Q: What does r2SCAN give for K3RhF6 (Fm-3m)?
A: The crystallographic density Dx is 3.23 g/cm3 and the cohesive energy of the solid is 3.92 eV atom⁻¹.

Task: estimate the r2SCAN result for NaLaSe2 (R-3m).
Answer: crystallographic density Dx 4.64 g/cm3 and cohesive energy of the solid 4.54 eV atom⁻¹

Task: estimate the r²SCAN+U result for Na3FeF6 (Fm-3m).
Answer: crystallographic density Dx 2.96 g/cm3 and energy above the lowest-energy combination of other phases 98 meV/atom

Q: What does PBE give for MgV₃Ni₂B₄ (Pmmm, #47)?
A: The crystallographic density Dx is 5.56 g/cm3, the energy above the lowest-energy combination of other phases is 102 meV/atom, the cohesive energy of the solid is 5.77 eV atom⁻¹ and the density of states at the Fermi level is 0.78 per eV per atom.

Q: What does r2SCAN give for Sc₅FeSb₃ (P6₃/mcm, #193)?
A: The crystallographic density Dx is 5.61 g/cm3, the cohesive energy of the solid is 4.35 eV atom⁻¹ and the density of states at the Fermi level is 0.579 per eV per atom.

Task: estimate the r2SCAN result for ScSbO₄ (I4̄m2, #119).
Answer: crystallographic density Dx 4.80 g/cm3, energy above the lowest-energy combination of other phases 46 meV/atom and cohesive energy of the solid 5.50 eV atom⁻¹

Q: What does r2SCAN give for LiLaSi (I41md)?
A: The crystallographic density Dx is 4.12 g/cm3, the energy above the lowest-energy combination of other phases is 117 meV/atom, the cohesive energy of the solid is 3.89 eV atom⁻¹ and the density of states at the Fermi level is 0.06 per eV per atom.

Q: What does r2SCAN give for Li₄CaO₃ (R3̄m, #166)?
A: The crystallographic density Dx is 2.53 g/cm3, the energy above the lowest-energy combination of other phases is 18 meV/atom and the cohesive energy of the solid is 4.39 eV atom⁻¹.

Q: What does r²SCAN+rVV10 give for K₂Os₂O₃F₉ (R3, #146)?
A: The crystallographic density Dx is 5.02 g/cm3, the energy above the lowest-energy combination of other phases is -30 meV/atom and the cohesive energy of the solid is 4.37 eV atom⁻¹.

Task: estimate the r²SCAN+rVV10 result for CsTi₃Bi₅ (P6/mmm, #191).
Answer: crystallographic density Dx 8.06 g/cm3, energy above the lowest-energy combination of other phases -46 meV/atom, cohesive energy of the solid 3.53 eV atom⁻¹ and density of states at the Fermi level 0.51 per eV per atom

Task: estimate the r²SCAN+rVV10 result for BiCdO₂I (P4/mmm, #123).
Answer: crystallographic density Dx 7.83 g/cm3, energy above the lowest-energy combination of other phases 30 meV/atom and cohesive energy of the solid 3.36 eV atom⁻¹

Task: estimate the r²SCAN+rVV10 result for Ta₃SI₇ (Cm, #8).
Answer: crystallographic density Dx 7.25 g/cm3, energy above the lowest-energy combination of other phases -10 meV/atom and cohesive energy of the solid 4.14 eV atom⁻¹

Task: estimate the PBEsol result for samarium sesquioxide (C2/m, #12).
Answer: crystallographic density Dx 7.89 g/cm3
In experiments on it, the density is 7.43 g/cm³ (monoclinic).

Q: What does r²SCAN+rVV10 give for ZrCCl₈ (P1̄, #2)?
A: The crystallographic density Dx is 2.44 g/cm3, the energy above the lowest-energy combination of other phases is 36 meV/atom and the cohesive energy of the solid is 3.62 eV atom⁻¹.

Task: estimate the r²SCAN+U result for YVO₃ (Pnma, #62).
Answer: crystallographic density Dx 5.53 g/cm3

Task: estimate the r²SCAN+rVV10 result for KNaAs2Te2O12 (P312).
Answer: crystallographic density Dx 4.59 g/cm3, energy above the lowest-energy combination of other phases 1 meV/atom and cohesive energy of the solid 4.08 eV atom⁻¹